DFT results

| Compound | Space group | Case | measured | Functional | Remark | Result |
|---|---|---|---|---|---|---|
| CuHfTe<sub>3</sub>Tl | Pnma, no. 62 | - | - | AMSET without the carriers' screening of phonons (r²SCAN's bands fitted to HSE06's, with spin-orbit coupling) | - | μ<sub>n</sub> at 600 K from AMSET 17 cm² V⁻¹ s⁻¹; AMSET power factor at 600 K and optimal electron doping 25.0 μW/(cm K²); n-type Seebeck coefficient S (10¹⁹ cm⁻³, 600 K, AMSET) -464 uV/K; ZT at optimal n-type doping (T = 600 K, assumed κ<sub>L</sub>) 0.97; μ<sub>e</sub> (AMSET, 600 K, second-best axis) 4 cm² V⁻¹ s⁻¹; 1/τ<sub>POP</sub> (electrons, pure crystal, 600 K) 199.7 per ps |
| Hf<sub>2</sub>N<sub>8</sub>NbZr<sub>5</sub> | Immm, no. 71 | - | - | a calculation of the electrons' pair interaction (RPA screening on LDA's bands, with Morel-Anderson retardation) | - | Coulomb pseudopotential μ* for a phonon energy of 25 meV 0.09 |
| Au3AsS3 | P-43m | (110) surface | - | r²SCAN+rVV10 | may be polar | specific surface energy 0.47 J/m2 |
| AgBO<sub>4</sub>Zn<sub>2</sub> | I-42m, no. 121 | - | - | AMSET without the carriers' screening of phonons (r²SCAN's bands fitted to HSE06's, with spin-orbit coupling) | - | Fröhlich scattering fraction for holes in the impurity-free crystal at 600 K 92 %; AMSET p-type PF_best/PF_worst at 600 K and the optimal doping for the best axis 7.4; AMSET best-axis power factor S²σ at optimal hole doping at 600 K 9.2 μW/(cm K²); electrical conductivity σ computed with AMSET for 10¹⁹ cm⁻³ hole doping at 600 K 3 S/cm; AMSET carrier mobility at a p-type doping level of 10¹⁹ cm⁻³ and T = 600 K 2 cm² V⁻¹ s⁻¹ |
| Al<sub>2</sub>O<sub>5</sub>Si | Cmcm, no. 63 | carriers: holes | - | PBEsol, with the gap widened to HSE06's | - | high-frequency dielectric constant with the band gap corrected to the HSE06 value 2.8; static dielectric constant with the band gap corrected to the HSE06 value 10.8 |
| NbO<sub>3</sub>V<sub>2</sub> | P4/mmm, no. 123 | - | - | r²SCAN, from the optical spectrum | - | intraband plasma energy ħω_p 2.79 eV |
| CdGa4ON4 | Cmc21 | - | - | DFT-r2SCAN | - | ρ 6.33 g/cm³; energy relative to competing phases 32 meV per atom; E<sub>coh</sub> per atom 4.17 eV/atom |
| cinnabar mercuric telluride | - | - | HgTe (F-43m): cohesive energy = 295 kJ/mol, or 1.53 eV per atom (heats of formation); HgTe (cubic, F-43m): density = 8120 kg/m³ | r²SCAN+rVV10 | - | ρ 8.79 g/cm³; energy relative to competing phases 11 meV per atom; E<sub>coh</sub> per atom 1.75 eV/atom |
| BrF<sub>4</sub>LiMoO | P1, no. 1 | (-112) face | - | r²SCAN+rVV10 | - | specific surface energy 0.22 J/m2 |
| scheelite LuLF | - | - | refractive index = 1.494 (scheelite, at 632.8 nm, along c, 300 K) | r²SCAN, of the electrons alone, at long wavelengths | - | birefringence δ 0.028; real part of the refractive index 1.510 |
| ZrTe<sub>3</sub> (zirconium tritelluride) | Cmcm, no. 63 | (001) face | - | r²SCAN+D4 | - | specific surface energy 0.12 J/m2 |
| HgZnSnTe4 | I-4 | - | - | DFT-HSE06 | - | calculated min. direct gap 1.25 eV |
| FeO<sub>3</sub>V | R3c, no. 161 | - | - | r²SCAN+U with independent particles and r²SCAN+U's gap, at long wavelengths | - | zero-frequency birefringence at the independent-particle level 0.067; static refractive index in the independent-particle approximation 2.63 |
| I<sub>8</sub>In<sub>4</sub>LaRb | P1, no. 1 | - | - | r²SCAN+rVV10 | - | modulus of elasticity in shear 4 GPa; Young modulus 12 GPa |
| B<sub>2</sub>Ta<sub>5</sub>W<sub>4</sub> | Cmmm, no. 65 | nonmagnetic calculation | - | DFT-r2SCAN | - | ΔH<sub>f</sub> -0.35 eV/atom |
| YTa3O6 | C2/m | - | - | DFT-r2SCAN | - | ρ 9.40 g/cm³; E<sub>coh</sub> per atom 7.24 eV/atom; total density of states (TDOS) at E<sub>F</sub> 0.157 per eV per atom |